Crystal	Symmetry	System	Theory	Result
dinickel silicide (110)	Fm$\bar{3}$m	slab thickness = 9.4 Å	DFT-PBE	average DOS within approximately ±0.2 eV of the Fermi level 0.523 states/eV per atom
Hf1 Te8 W1 (100)	P422	slab thickness = 6.5 Å	PW91	average DOS within approximately ±0.2 eV of the Fermi level 0.740 states/eV per atom
lanthanum aluminum germanide (110)	I4$_1$md	slab thickness = 6.2 Å	DFT-PBEsol	average DOS within approximately ±0.2 eV of the Fermi level 0.409 states/eV per atom
Al1 Ga1 Ni2 (110)	Fm$\bar{3}$m	slab thickness = 6.1 Å	WC	average DOS within approximately ±0.2 eV of the Fermi level 0.527 states/eV per atom
Ni1 Si2 Ti1	-	(100)-oriented film, thickness: approx. 8 Å, indexing: ordered cell, substitution: Nb for outermost Ti	DFT-PBE	average DOS within approximately ±0.2 eV of the Fermi level 0.522 states/eV per atom
Ge1 Hf1 Si3 Ti1 (100)	C2	slab thickness = 4.3 Å	DFT-PBE	average DOS within approximately ±0.2 eV of the Fermi level 0.575 states/eV per atom
gold (311)	-	slab thickness = 3.7 Å	DFT-PBE	average DOS within approximately ±0.2 eV of the Fermi level 0.373 states/eV per atom
Bi1 Pb1	P4/mmm	-	PW91	average DOS within approximately ±0.2 eV of the Fermi level 0.541 states/eV per atom; mean carrier speed at the Fermi energy 10.99 10⁵ m/s